Computed values

According to DD-PBE0 on HSE06 geometries, a substitutional boron impurity at the carbon site neighboring a substitutional vanadium impurity at the silicon site in 4H-silicon carbide (4H polytype, charge -1, spin 1/2, on the quasi-cubic site of C and the quasi-cubic site of Si, about Cs symmetry, nucleus: V with 3 C at 1.97 to 1.98 Å and 1 B at 2.00 Å, part of the defect and with the most spin) (remark: not checked against measurements; a mean over unlike nuclei or directions; sensitive to the k-mesh) has a quadrupole coupling eQVzz/h of ⁵¹V of -6.56 MHz.